Computed values

r²SCAN run on amorphous InGaZnO4 of low density (5.53 g/cm³), O atom (bonded to 1 Ga and 2 Zn; 2.75 Å from the defect) at an O vacancy holding one H (charge +1; as H on metal; the missing O was bonded to 2 In and 1 Zn; nearest metals In at 1.9 Å, In at 2.0 Å, In at 3.2 Å, Zn at 3.4 Å and In at 3.4 Å) (remark: such values missed their lab check; a learned potential made the glass; includes a lasting rearrangement of the glass) finished: quadrupole coupling C_Q of ¹⁷O = 4.31 MHz, field-gradient asymmetry η = 0.57